First-principles data

In2GaAlAs2P2 (Cm)
functional: DFT-HSE06
frequency of the highest optical mode at Γ in the computed cell: 402.2 cm-1
formation energy referenced to the Cm phases of In2GaAlAs4 and In2GaAlP4: 5.101 meV atom⁻¹

NaNb3O8 (C2/c)
functional: DFT-r2SCAN
frequency of the highest optical mode at Γ in the computed cell: 897.0 cm-1

MgHfO3 (R-3)
functional: DFT-HSE06
frequency of the highest optical mode at Γ in the computed cell: 676.2 cm-1

Cs2GeS3 (C2/m)
functional: DFT-r2SCAN
frequency of the highest optical mode at Γ in the computed cell: 429.5 cm-1

scheelite-type ScVO4 (I41/a)
functional: DFT-PBEsol
frequency of the highest optical mode at Γ in the computed cell: 822.2 cm-1

MgBeC4 (Cmmm)
functional: DFT (LDA)
frequency of the highest optical mode at Γ in the computed cell: 1992 cm-1

BaSrCa4P4 (C2/m)
functional: AM05
frequency of the highest optical mode at Γ in the computed cell: 263.9 cm-1

KYLuF7 (Amm2)
functional: DFT-r2SCAN
frequency of the highest optical mode at Γ in the computed cell: 526.9 cm-1

Cs2RbKI4 (Cmmm)
functional: DFT-r2SCAN
frequency of the highest optical mode at Γ in the computed cell: 87.88 cm-1
formation energy referenced to the Cmmm phases of Rb3KI4 and Cs3KI4: 11.62 meV atom⁻¹

Ti4MgCd (Cmmm)
functional: HSEsol
frequency of the highest optical mode at Γ in the computed cell: 336.4 cm-1
formation energy referenced to the I4/mmm phases of Ti2Mg and Ti2Cd: -27.13 meV atom⁻¹

InFeF6 (P-1), under uniaxial strain of -0.5% in the [11-20] direction
functional: DFT-PBEsol
frequency of the highest optical mode at Γ in the computed cell: 592.1 cm-1
maximum site-projected spin moment: 4.039 μ_B
energy difference ΔE with respect to the unstrained lattice: 0.029 meV atom⁻¹
applied uniaxial stress (σ > 0 for tension): -0.132 GPa

Hf2H4Se3S (Cm)
functional: HSE06+D3(BJ)
remark: doubtful: the differences between the cells may be largely numerical noise or rounding
frequency of the highest optical mode at Γ in the computed cell: 4287 cm-1

KTlS (P3m1)
functional: DFT-r2SCAN
frequency of the highest optical mode at Γ in the computed cell: 227.8 cm-1

AlGa3S4F4 (P3m1)
functional: HSE06+D3
frequency of the highest optical mode at Γ in the computed cell: 829.9 cm-1
formation energy referenced to the P3m1 phases of GaSF and AlSF: 0.540 meV atom⁻¹

KInI2 (R3m)
functional: SevenNet-l3i5 (machine-learned potential)
frequency of the highest optical mode at Γ in the computed cell: 110.1 cm-1

MgNiO2 (Pmmm), under uniaxial strain of -4.5% in the [001] direction, other dimensions fixed
functional: DFT-PBEsol
frequency of the highest optical mode at Γ in the computed cell: 658.0 cm-1
maximum site-projected spin moment: 1.246 μ_B
energy difference ΔE with respect to the unstrained lattice: 24.57 meV atom⁻¹
applied uniaxial stress (σ > 0 for tension): -21.31 GPa